[a mean-field microkinetic model on RPBE//rev-vdW-DF2 (worse than guessing on published processes)] thermal ALD of NiSi on Ni/Si-terminated NiSi(010) (axes b < a < c) from NiCp2, then SiH2Cl2, doses: 10 Pa for 2 s then 100 Pa for 10 s, with 5 s purges (remark: this model missed its lab check; may include a sideways shift of the top layer, which this method favours; growth from the precursor alone may be false; the model has no sink for the precursor's carbon, so any that stays limits growth; some by-products' volatility is assumed; no growth of NiSi; that may be false, as this functional puts deposition too far uphill; not yet steady): net per-cycle Ni growth at 400 °C = 0.024 atoms/nm², net per-cycle Si growth at 400 °C = 0.050 atoms/nm²
[a mean-field microkinetic model on optB88-vdW//rev-vdW-DF2 (worse than guessing on published processes)] thermal ALD of Ni on Ni(111) from Ni(Me-amd)2, then (CH3)2NNH2, doses: 10 Pa for 2 s then 100 Pa for 10 s, with 5 s purges, Me-amd: N,N'-dimethylacetamidinate (remark: this model missed its lab check; the model has no sink for the precursor's carbon, so any that stays limits growth; self-limited growth, with solid C favoured): net per-cycle Ni growth at 300 °C = 0.28 atoms/nm², net per-cycle Ni growth at 400 °C = 1.6 atoms/nm²